La2Au2GeIn [P3m1], +2% uniaxial strain along [1-100]; r2SCAN meta-GGA; density of states within about 0.2 eV of the Fermi level 0.553 states/eV per atom; energy relative to the unstrained cell 1.995 meV/atom; uniaxial stress, positive in tension 1.220 GPa
ilmenite-type MnSnO3 [R-3], -1.5% biaxial strain in the (0001) plane; HSE06 hybrid DFT; computed smallest direct gap 2.263 eV; largest spin moment on one atom 4.570 μB
dolomite-type BaB2TiO6, uniaxial [0001] strain of +1%; DFT (PBEsol); mean transverse strain -0.199 %
CuPt-ordered GaAlAs2, -1% (0001) biaxial strain; DFT (PBE); lattice constant a 4.019 Å; lattice constant c 19.97 Å; density 4.396 g/cm³; mean distance to the nearest neighbour 2.469 Å; shortest distance from As to its first shell of neighbours 2.465 Å; longest distance from As to its first shell of neighbours 2.489 Å
TaMoW2 [Pmmm]; r2SCAN meta-GGA; density 16.41 g/cm³; mean distance to the nearest neighbour 2.760 Å; lattice constant a 3.196 Å; lattice constant b 4.500 Å; lattice constant c 4.537 Å; mean distance from the Mo site to its 8 nearest neighbours 2.767 Å
Sc2O2Te [I4/mmm]; vdW-DF-cx (remark: doubtful: it includes the strain energy of another functional's geometry); formation energy -2.9 eV per atom
TaNbN2 [P-3m1]; r2SCAN meta-GGA (remark: doubtful: it includes the strain energy of another functional's geometry); formation energy -1.3 eV per atom
tetragonal diplatinum silicide, +1% (001) biaxial strain; PET-OMAD-S (machine-learned potential); lowest optical phonon at the zone centre (negative if imaginary) 153.0 cm⁻¹
YScIn2N4 [Pmm2], uniaxial [100] strain of +1.6%; mBJ (remark: doubtful); hole mass (harmonic mean over directions) 0.796 m_e
Au3InBi [P2/m], -2% (001) biaxial strain; DFT (PBEsol); mean in-plane stress, positive in tension -0.995 GPa
Pd2V2GeSi3 [Pm]; vdW-DF-cx (remark: doubtful: it includes the strain energy of another functional's geometry); formation energy -0.4 eV per atom
TaWSi4 [Cmmm], -2.25% uniaxial strain along [001]; PET-MAD-S 1.6 (machine-learned potential); volume 14 Å³ per atom